HgTaBr7 (space group P1, No. 1)
functional: r2SCAN+D4
net magnetization: 0.00 μB/atom

Cu2MgSiTe4 (space group P-42m, No. 111)
functional: HSEsol
net magnetization: 0.00 μB/atom

Li3Y3P4 (space group R-3m, No. 166)
functional: r²SCAN
net magnetization: 0.00 μB/atom

Ta4As2Te3 (space group R3m, No. 160)
functional: r2SCAN+rVV10
net magnetization: 0.00 μB/atom

LiB2C2 (space group Pbcn)
functional: r²SCAN
net magnetization: 0.00 μB/atom

Bi2Nb3Te5 (space group I-43m, No. 217)
functional: r2SCAN+rVV10
net magnetization: 0.00 μB/atom

HgTaS3 (space group Cmcm, No. 63)
functional: r²SCAN
net magnetization: 0.00 μB/atom

Ni5CdP3 (space group Cmcm, No. 63)
functional: r²SCAN
net magnetization: 0.00 μB/atom